We ran dielectric-dependent range-separated hybrid r2SCAN on single Pt vacancy in a freestanding 1T-PtSe₂ monolayer and found that its stable defect charge q (EF = midgap) is 0.00 e, its highest accessible stable charge state q is 1 e and its minimum stable charge state is -1 e.

When an adatom of Au on free-standing monolayer 2H-MoS2 is calculated with HSE, the stable defect charge q (EF = midgap) is 0.00 e, the highest accessible stable charge state q is 1 e and the minimum stable charge state is 0.00 e.